| Crystal | Symmetry | System | Theory | Theoretical band-gap energy [eV] |
|---|---|---|---|---|
| trigonal ordered Cd0.5Hg0.5S | P3m1, No. 156 | -3.6% biaxial strain parallel to (10-10), zero out-of-plane strain | PBEsol | 0.2 |